DFT results

the reaction SiH2Cl* → SiHCl* + H* on Ir(111) by harmonic transition-state theory on r2SCAN+rVV10//rev-vdW-DF2 (remark: the same calculation in rev-vdW-DF2 missed its lab check on barriers; the saddle is mainly another motion than the bond's breaking) → log10(k<sub>1</sub>/s⁻¹), forward step, T = 200 °C 11.9, log10(k<sub>1</sub>/s⁻¹), forward step, T = 300 °C 12.0, log10(k<sub>1</sub>/s⁻¹), forward step, T = 400 °C 12.1, log10 of the reverse reaction rate per site in s⁻¹ at unit coverages and 300 °C 2.4
Mo-for-B substitution in a suspended h-BN monolayer by r2SCAN+rVV10 + SOC (remark: such values missed their lab check) → E(0/1+) - E<sub>VBM</sub> 0.40 eV, CTL (+1/0) w.r.t. vacuum -5.64 eV
amorphous indium gallium zinc oxide with an atomic ratio of In:Ga:Zn = 5:1:6, Ga atom (bonded to 4 O; 3.17 Å from the defect) at an O vacancy (charge +2; the missing O was bonded to 2 In and 2 Zn; nearest metals Zn at 1.9 Å, In at 2.2 Å, In at 2.3 Å, Zn at 2.6 Å and Ga at 3.2 Å) by LAK on r2SCAN geometries (remark: such values missed their lab check; a learned potential made the glass) → ⁷¹Ga quadrupole coupling constant (C_Q) 27.3 MHz
amorphous SiO<sub>2</sub> with 4.1×10¹⁴ OH/cm², reaction Mo(PhEt)2 → Mo(PhEt)* + PhEt (Mo(PhEt)2 = bis(ethylbenzene)molybdenum), 1.45 nm² periodic slab, gas held at 10 Pa by transition-state theory on optB88-vdW//r2SCAN+rVV10 (remark: r2SCAN+rVV10 missed its lab check on sticking probabilities; a lower path may exist; from a constrained structure, not a true saddle; one patch of a glass that a learned potential made; the slab has a lower form; with estimated vibrations) → log10 of net reaction events per site per second at 150 °C, disregarding competing reactions -15.4, log10 of net reaction events per site per second at 250 °C, disregarding competing reactions -11.2, log10 of net reaction events per site per second at 350 °C, disregarding competing reactions -9.5, log10 of net reaction events per site per second at 450 °C, disregarding competing reactions -8.4
a-Si<sub>3</sub>N<sub>4</sub> with an areal density of 4.3 per nm² for NH<sub>2</sub> and 4.3 per nm² for NH, reaction [C2H2N3]* + MoO2Cl2 → Cl* + [C2H2N3]MoO2Cl at a full inhibitor layer of 1,2,4-triazole (bound by triazole + NH2* → C2H2N3* + NH3; 3.4 per nm²), 1.16 nm² periodic slab, gas held at 10 Pa by transition-state theory on rev-vdW-DF2//r2SCAN+rVV10 (remark: not checked against measurements; an unconfirmed saddle; its edge-sharing tetrahedra may be unusually reactive; one patch of a glass that a learned potential made; the slab has a lower form; with estimated vibrations) → lg(k/s⁻¹) for the reaction starting from the adsorbed state, 400 °C -0.8
amorphous indium gallium zinc oxide with an atomic ratio of In:Ga:Zn = 5:1:3, Zn atom (bonded to 4 O; 3.70 Å from the defect) at an O vacancy (charge +2; the missing O was bonded to 4 In; nearest metals In at 2.1 Å, In at 2.4 Å, In at 2.5 Å, In at 2.6 Å and Zn at 3.7 Å) by HSE06 on r2SCAN geometries (remark: such values missed their lab check; a learned potential made the glass) → ⁶⁷Zn NMR quadrupolar coupling parameter C_Q 20.7 MHz
HF<sub>2</sub>⁻-mediated Si–O bond scission in the SiO<sub>2</sub> model cluster SiF<sub>3</sub>-OSi(OH)F<sub>2</sub> in water, with 3 extra explicit water molecules and 1 M etchant, via an associative route by PBE0-D3(BJ)/SMD//B3LYP-D4 (remark: this method missed its lab check; the change with temperature is unreliable) → log10 of the Eyring rate constant per bond (s⁻¹) at 80 °C and 1 M etchant 9.4
orthorhombic PbZrO<sub>3</sub> [No. 55], substitutional Mg on the Pb site, 4-fold oxygen-coordinated 4g site, mean bond distance 2.50 Å by r2SCAN with HSE06 band edges (remark: the carriers may be the host's own; may be too deep; the host's gap is unsure; the carriers probably lie mostly on the host's atoms) → E(2−/0) - E<sub>VBM</sub> 3.54 eV, E<sub>CBM</sub> - E(2−/0) 0.31 eV
Mg-doped polar orthorhombic HfO<sub>2</sub> (Pca2₁) with Mg on 3.12% of cation sites and charge-compensating vacancies on 1.56% of O sites, biaxially strained (-1%) (111) film, single Hf<sub>31</sub>MgO<sub>63</sub> SQS, coherent polarization reversal through the tetragonal structure by r2SCAN+rVV10 (remark: not checked against measurements) → switching barrier E<sub>b</sub> 69.8 meV per formula unit, energy of the switched state relative to the initial state, with the dopant sites unchanged 11.0 meV per formula unit, spontaneous polarization P<sub>s</sub> (half the switched charge along c) 51.9 μC/cm2, out-of-plane P<sub>s</sub> 30.6 μC/cm2
clean TiN (100) facet, reaction MoOF4 → MoOF3* + F* at a full inhibitor layer of aniline (bound by aniline → C6H6N* + ½ H2; 4.5 per nm²), 1.78 nm² periodic slab, gas held at 10 Pa by transition-state theory on r2SCAN+rVV10 (remark: not checked against measurements; from a constrained structure, not a true saddle; the adsorbed precursor is ionized, so this holds only at about one per cell; the inhibitors move aside, over an unknown barrier; the top may be a constrained point on the way into the layer; with estimated vibrations) → Arrhenius activation energy of the reaction from the adsorbed state at 400 °C 1.29 eV, base-10 logarithm of the Arrhenius A factor for reaction from the adsorbed precursor state in s⁻¹ at 400 °C 12.2, lg(k/s⁻¹) for the reaction starting from the adsorbed state, 400 °C 2.5
the reaction SiCH2CHCH2* → CH2CHCH2* + Si* on Si-terminated PtSi(011) (axes b < a < c) by r2SCAN+rVV10//rev-vdW-DF2 (remark: the same calculation in rev-vdW-DF2 missed its lab check) → reaction barrier measured from the adsorbed reactant 0.67 eV
clean α-Al<sub>2</sub>O<sub>3</sub>(0001) slab, C atom (in C9H24HfN3; bonded to 3 H and N; one of 3 alike) of the adsorbed product of the step Hf(NEtMe)4 → Hf(NEtMe)3* + NEtMe*, areal coverage of 0.73 per square nanometer by HSE06 ΔSCF on r2SCAN+rVV10 geometries (remark: not checked against measurements; the product may have lower forms) → E<sub>B</sub>(C 1s) − E<sub>B</sub>(C 1s of C bonded to 3 H and one N in gaseous TEMAH) -0.32 eV
fluorinated anatase TiO2(101), with 5.2 terminal F and 5.2 bridging F per nm², surface F atom (bonded to 2 Ti; 1.1 Å below the surface's top heavy atom; one of 6 alike) by HSE06 ΔSCF on r2SCAN+rVV10 geometries (remark: its lab check passed, but had no case like this) → F 1s binding energy (referenced to the vacuum level, calibrated to one measured line) 692.09 eV
rhombohedral LaAlO3 [R-3c], vacancy of O, in its lowest form at each charge by HSE06 (remark: rough, as the host's stress is far from linear; the supercell may bias an open shell's anisotropy; it may have changed its form; not checked against measurements) → defect level E(+2/+1) − E<sub>v</sub>, (001) biaxial strain of -2% 3.461 eV
single H trapped at an O vacancy in amorphous In–Ga–O with an In:Ga cation ratio of 3:1, charge state +1, H bonded to two In atoms (1.97 and 2.00 Å), closest O 2.77 Å away from H by r2SCAN (remark: a learned potential made the glass; this method's wavenumbers just missed their lab check) → highest harmonic vibrational frequency of H 1235 cm^-1, net Bader charge of H -0.50 e
tetragonal (P42/nmc) Hf0.5Zr0.5O2 with La on 6.25% of the cation sites and compensating vacancies on 1.56% of the O sites, clamped to the polar phase's (111) plane at -1% biaxial strain, in its own lowest orientation, one quasi-random Hf15Zr15La2O63 cell by PBEsol (remark: not checked against measurements; the tetragonal cell is distorted, and is tetragonal only on average) → one third of the trace of the optical dielectric tensor 5.28
thermal ALD of NbSi2 on Si-terminated NbSi2(10-12) from NbH3Cp2, then SiH3N(CH3)2, doses: 10 Pa for 2 s then 100 Pa for 10 s, with 5 s purges by a mean-field microkinetic model on RPBE//rev-vdW-DF2 (worse than guessing on published processes) (remark: this model missed its lab check; the model has no sink for the precursor's carbon, so any that stays limits growth; saturation is unsure, as dense layers rebuild the surface; no growth of NbSi2, with solid Si3N4 favoured; that may be false, as this functional puts deposition too far uphill; not yet steady) → net growth per cycle of niobium at a deposition temperature of 100 °C 0.00 atoms/nm², net growth per cycle of silicon at a deposition temperature of 100 °C 0.0060 atoms/nm²
removal of one oxygen atom from an isolated TiOBr molecule to leave TiBr by r2SCAN-D4//ωB97X-D3(BJ) (remark: not checked against measurements) → BDE(0 K) 7.08 eV
bare (110) face of tungsten, reaction [C5H14NSi]* + SiH(NMe2)3 → NMe2* + [C5H14NSi]SiH(NMe2)2* (SiH(NMe2)3 = tris(dimethylamino)silane) at a full inhibitor layer of (dimethylamino)trimethylsilane (bound by SiMe3(NMe2) → SiC5H14N* + ½ H2; 2.0 per nm²), 1.48 nm² periodic slab, gas held at 10 Pa by transition-state theory on optB88-vdW//r2SCAN+rVV10 (remark: not checked against measurements; from a constrained structure, not a true saddle; the final products' energy is unknown; with estimated vibrations) → log10 of net reaction events per site per second at 150 °C, disregarding competing reactions -44.4, log10 of net reaction events per site per second at 250 °C, disregarding competing reactions -36.7, log10 of net reaction events per site per second at 350 °C, disregarding competing reactions -31.4
amorphous In-Zn mixed oxide with a molar In-to-Zn ratio of 1:5, In atom (neighbours O at 2.13, 2.14, 2.15, 2.16 and 2.18 Å; nearest metal Zn at 2.92 Å; 4.47 Å from the defect) at interstitial H (charge 0; as H on metal; nearest metals Zn at 1.8 Å, In at 2.0 Å, Zn at 2.8 Å, Zn at 2.9 Å and Zn at 3.0 Å) by HSE06 on r2SCAN geometries (remark: a learned potential made the glass; the structure isn't a minimum in HSE06; this form is never the stable one in HSE06) → local s spin magnetization inside the PAW sphere -0.001 electrons, p-projected spin density integrated over the atomic PAW sphere 0.001 electrons, d spin density integrated over the atom's PAW sphere 0.000 electrons
the gas-phase dissociation i-Si4H10⁺ → SiH(SiH3)2 + SiH3⁺ by ωB97M-V//ωB97X-D3(BJ) (remark: not checked against measurements) → D(0 K) 2.23 eV
bare (0001)-oriented Ru, band of the symmetric Ru-O stretch of O bonded to three Ru (2 modes per cell) at the reacting site after the step O2 → O* + O* (O2 dissociates at its O-O bond), computational cell 1.0 nm² in area by PBEsol (remark: not checked against measurements; the product may have lower forms) → IR band intensity per simulation cell (electric field along the surface normal) 6.8 km/mol
monoclinic InGaZnO<sub>4</sub> [No. 10], pair made of substitutional Sn on the In site and a Ga vacancy, Ga and Zn ordered in rows, charge -1, spin 1/2, on the In site with 6 O at a mean 2.19 Å, about C1 symmetry, nucleus: In with 6 O at 2.13 to 2.31 Å, 4.82 Å from the atom with the most spin by r2SCAN on HSE06 geometries (remark: the isotropic part lacks core polarization) → ¹¹⁵In isotropic hyperfine constant -7.00 MHz, anisotropic ¹¹⁵In hyperfine interaction constant b (A∥ = a + 2b) 0.20 MHz
amorphous indium gallium zinc oxide with an atomic ratio of In:Ga:Zn = 4:1:1, nearest metal to an H on metal at an O vacancy holding one H (charge -1; with two electrons trapped on metals) by r2SCAN ΔSCF (remark: not checked against measurements; a learned potential made the glass; without the cell's charged background, about 0.2 eV higher per unit of positive charge; most sites may ionize in a larger cell; some sites include a lasting rearrangement of the glass; most sites are probably less stable than at charge +1) → ΔE<sub>B</sub>(In 3d) relative to the In average in the defect-free film (mean of 4 sites where the atom is In) 0.02 eV, lowest In 3d binding energy shift among 4 In sites with respect to the In average in the defect-free film -0.24 eV, highest In 3d core-level shift among 4 In sites, relative to the mean In 3d binding energy of the defect-free film 0.21 eV